Task: estimate the r2SCAN+rVV10 result for CsO4RbRe (space group I-4).
Answer: energy of formation -1.86 eV per atom

Q: What does r2SCAN give for CoNi2Sr (space group R-3m)?
A: The unscreened plasma energy of free electrons is 3.97 eV, the least unscreened plasma energy over polarisations is 2.42 eV, the lowest plasmon is 7.33 eV, the plasmonic quality −ε1/ε2 at 633 nm is 0.17, the sunlight absorbed by an opaque piece is 44 % and the daylight through a 10 nm film is 35 %.